{"compound": "α-Al2O3", "space_group": "R-3c", "system": "Si–Y complex (SiAl–YAl), charge +1, atom: O with 1 Si at 1.86 Å, 2 Al at 1.86 to 1.93 Å and 1 Y at 2.34 Å, 1.9 Å from the defect", "method": "r2SCAN", "net Bader charge on O in the ground state [e]": -1.62, "Bader charge difference Δq of O (defective minus pristine crystal) [e]": 0.05}